Computed values

Crystal	Symmetry	System	Method	Remark	Result
Ho₆TaO₁₂	R-3, rhombohedral	-	Meep, on r2SCAN with the gap of HSE06	-	wire-grid polarisation extinction ratio for 193 nm light 10.2 dB; 193 nm transmittance as a wire-grid polarizer 47 %
Mg₅Sn₂	P4₂/mnm, tetragonal	-	Meep, on r2SCAN+rVV10	-	wire-grid polarisation extinction ratio for 193 nm light 1.3 dB; 193 nm transmittance as a wire-grid polarizer 28 %
Mn₂Pd₅Sn	Pbam, orthorhombic	-	Meep, on r2SCAN+rVV10	-	wire-grid polarisation extinction ratio for 193 nm light 14.3 dB; 193 nm transmittance as a wire-grid polarizer 26 %
ZnAlSbTe	R3m, rhombohedral	-	Meep, on r2SCAN with the gap of HSE06	-	wire-grid polarisation extinction ratio for 193 nm light 18.0 dB; 193 nm transmittance as a wire-grid polarizer 34 %
Rb₃GdBr₆	C2/c, monoclinic	gap: HSE06, wavelength: 193, period: 100, width: 30, height: 150	Meep, on r2SCAN with the gap of HSE06	-	wire-grid polarisation extinction ratio for 193 nm light 1.5 dB; 193 nm transmittance as a wire-grid polarizer 88 %
MnAsO₄	P2₁/c, monoclinic	-	Meep, on r2SCAN+U with the gap of HSE06	-	wire-grid polarisation extinction ratio for 193 nm light 16.6 dB; 193 nm transmittance as a wire-grid polarizer 41 %
KBa12Ag5	Immm	-	Meep, on r2SCAN	-	wire-grid polarisation extinction ratio for 193 nm light -2.1 dB; 193 nm transmittance as a wire-grid polarizer 10 %
Na₂FeF₅	C2/c, monoclinic	gap: G0W0, wavelength: 193, period: 100, width: 30, height: 150	Meep, on r2SCAN+U with the gap of VASP's G0W0 from r2SCAN	-	wire-grid polarisation extinction ratio for 193 nm light 0.1 dB; 193 nm transmittance as a wire-grid polarizer 96 %
GdNiGa₃	I4mm, tetragonal	gap: HSE06, wavelength: 193, period: 100, width: 30, height: 150	an index that was given by hand	with an index that was given by hand	wire-grid polarisation extinction ratio for 193 nm light 6.4 dB; 193 nm transmittance as a wire-grid polarizer 27 %; film refractive index at 193 nm 0.55; imaginary refractive index k of the film at 193 nm 2.10
BaCrF₇	P2₁/c, monoclinic	-	Meep, on r2SCAN with the gap of HSE06	-	wire-grid polarisation extinction ratio for 193 nm light 5.2 dB; 193 nm transmittance as a wire-grid polarizer 53 %
Al₂GeS	I-42d, tetragonal	-	Meep, on r2SCAN with the gap of HSE06	-	wire-grid polarisation extinction ratio for 193 nm light 20.2 dB; 193 nm transmittance as a wire-grid polarizer 31 %
Ca₃FeRhO₆	R-3c, rhombohedral	gap: G0W0, wavelength: 193, period: 100, width: 30, height: 150	Meep, on r2SCAN with the gap of VASP's G0W0 from r2SCAN	-	wire-grid polarisation extinction ratio for 193 nm light 49.4 dB; 193 nm transmittance as a wire-grid polarizer 16 %